First-principles data

Within PBEsol, a dilute Co solute in CuSi in Immm is found to have a heat of solution of Co on Cu's site of -1.06 eV, a heat of solution of Co on Cu's site at saturation of 0.68 eV and a change of volume by one atom of Co on Cu's site of -3.9 Å³.